Simulation summary

Q: What does r²SCAN give for the (112) surface of Ni2Cu4InSb (P-4m2)?
A: The r2SCAN energy change on adsorption of H2 without dissociation is -0.23 eV.

Q: What does DD-r²SCANH with spin-orbit coupling give for Ba4Sc7HfZr4AsS23 (P1)?
A: The computed bandgap energy is 2.28 eV.

Task: estimate the HSEsol result for Sr4Th3Sn2As8 (strontium thorium tin arsenide) (P-3m1, #164).
Answer: formation energy from the elements -1.26 eV per atom

Task: estimate the r²SCAN result for the V_O⁰ defect in K8HfNb7O24 (potassium hafnium niobium oxide) (R3m, #160) (O-rich conditions).
Answer: energy of formation 0.06 eV